Calculated properties

Within DFT-PBEsol, TaVO5 (P21/m) (-0.5% uniaxial strain along [100]) is found to have a hole effective mass (harmonic mean over directions) of 2.589 m₀, an elastic strain energy of 0.270 meV per atom and a σ<sub>uniaxial</sub> (tensile > 0) of -1.057 GPa.